Calculations on Hg$_{6}$Se$_{3}$TeS$_{2}$ (P2, #3) with HSE06@PBE yield a calculated E$_{gap}$ of 1.16 eV.